amorphous Si3N4 with 4.3 NH2 and 4.3 NH per nm², etch step (*N)2(*NH)Si(NH2) + HF(g) + HF(g) → (*N)2SiF(NH2)···*NH2 + HF(g) (HF adding across the Si-N back bond (to *NH), with a second HF as the proton's relay), at the Si that starts bonded to N at 1.71, N at 1.71, N at 1.81 and N at 1.85 Å, 1.16 nm² cell / HSE06-D3(BJ)//r2SCAN+rVV10 (remark: r2SCAN+rVV10 missed its lab check on barriers; a higher saddle may lie on the way; its edge-sharing tetrahedra may be unusually reactive; one patch of a glass that a learned potential made; one site of one small amorphous model; other bonds change too; the saddle covers only a later part of the step; the surface is metastable, as it has a lower form) / saddle-point energy relative to the separated-reactant asymptote: -0.56 eV